Computed values

With r²SCAN, we obtain for ordered In0.5Ga1.5NAs (space group R3m) (remark: without LO-TO splitting) a highest phonon wavenumber at q = 0 (without LO–TO splitting) of 620 cm-1.